DFT results

Rh3InPbS2 (R-3m), neutral S vacancy, 28-atom cell, from the pure elements / PET-OMAD-S (machine-learned potential) / energy of formation: 2.5 eV
Zr5CdPb3 (P63/mcm), neutral Cd monovacancy, 36-atom host supercell, chemical potentials taken from the elemental phases / PET-OMat-S (machine-learned potential) / energy of formation: 0.6 eV
Hf2TaSnS8 (P3m1), neutral S monovacancy (site 7 of 8), 48-atom host supercell, chemical potentials taken from the elemental phases / PET-OMAD-S (machine-learned potential) (remark: doubtful: it includes the strain energy of another functional's geometry) / energy of formation: 3.7 eV
In2Ga3As5 (Cm), neutral Ga interstitial, 30-atom cell, from the pure elements / MACE-MPA-0 (machine-learned potential) / energy of formation: 1.8 eV
Ca2InGaN2 (P4mm), neutral Ga monovacancy, 24-atom host supercell, chemical potentials taken from the elemental phases / PET-MAD-S 1.6 (machine-learned potential) / energy of formation: 2.5 eV
MgY3Sc3Se8 (R-3m), neutral Y monovacancy, 30-atom host supercell, chemical potentials taken from the elemental phases / GGA-PBEsol / energy of formation: 2.0 eV
Ta2NbFe8Ga (P3m1), neutral Fe monovacancy (site 3 of 4), 36-atom host supercell, chemical potentials taken from the elemental phases / PET-OMat-S (machine-learned potential) / energy of formation: 1.8 eV
Hf2TiGe2 (P4/mbm), neutral N interstitial, 30-atom host supercell, chemical potentials taken from the elemental phases / PET-MAD-S 1.6 (machine-learned potential) / energy of formation: -2.8 eV
MoSSe (Pmma), neutral S-on-Se antisite, 24-atom host supercell, chemical potentials taken from the elemental phases / r2SCAN+D3(BJ) / energy of formation: -0.4 eV
Ga6N5As (Cm), neutral N monovacancy (site 4 of 5), 24-atom host supercell, chemical potentials taken from the elemental phases / GGA-PBEsol / energy of formation: 2.9 eV
AuGaSe2 (Cc), neutral Au vacancy, 32-atom cell, from the pure elements / r²SCAN (remark: doubtful: it includes the strain energy of another functional's geometry) / energy of formation: 0.7 eV
RbGaP (C2/m), neutral Rb monovacancy, 36-atom host supercell, chemical potentials taken from the elemental phases / PET-OMat-S (machine-learned potential) / energy of formation: 0.6 eV
Pd9Cu2Bi (P4/mmm), neutral Pd monovacancy (site 3 of 4), 24-atom host supercell, chemical potentials taken from the elemental phases / GGA-PBEsol / energy of formation: 1.3 eV
TiPt3S3Se5 (Cm), neutral Se monovacancy (site 5 of 5), 24-atom host supercell, chemical potentials taken from the elemental phases / PET-MAD-S 1.6+D3(BJ) (machine-learned potential) / energy of formation: 2.4 eV
Ta2Pd9Ga (P4/mmm), neutral Pd monovacancy (site 4 of 4), 24-atom host supercell, chemical potentials taken from the elemental phases / MACE-MPA-0 (machine-learned potential) / energy of formation: 1.8 eV
La4CoSnBi (P21/m), neutral Co-on-Sn antisite, 28-atom host supercell, chemical potentials taken from the elemental phases / r²SCAN / energy of formation: 3.9 eV
rock-salt cerium monoxide, neutral Ce monovacancy, 32-atom supercell, Ce-rich conditions / GGA-PBEsol / energy of formation: 2.8 eV
YScGa (P4/nmm), neutral Ga-on-Y antisite, 24-atom host supercell, chemical potentials taken from the elemental phases / MACE-MPA-0 (machine-learned potential) / energy of formation: 1.1 eV
Y3Ir7B2 (C2/m), neutral Y vacancy (20-fold site), 36-atom cell, from the pure elements / GGA-PBEsol / energy of formation: 4.7 eV
SrLu2O4 (Cmcm), neutral Kr interstitial, 28-atom cell, from the pure elements / r2SCAN-L (remark: doubtful: it includes the strain energy of another functional's geometry) / energy of formation: 7.6 eV
Ba2ScSnO6 (Fm-3m), neutral Sn self-interstitial, 30-atom host supercell, chemical potentials taken from the elemental phases / HSE (remark: doubtful: it includes the strain energy of another functional's geometry) / energy of formation: -1.0 eV
Hf2Sn2S5Se3 (Pm), neutral Se monovacancy (site 1 of 3), 24-atom host supercell, chemical potentials taken from the elemental phases / optB86b-vdW (remark: doubtful: it includes the strain energy of another functional's geometry) / energy of formation: 1.4 eV
IrPd7 (Fm-3m), neutral Ir-on-Pd antisite (next to 12 Pd), 32-atom supercell, Ir-rich conditions / r²SCAN / energy of formation: 0.7 eV
LiSrCuF6 (P312), neutral F vacancy, 27-atom cell, from the pure elements / GGA-PBEsol / energy of formation: 2.0 eV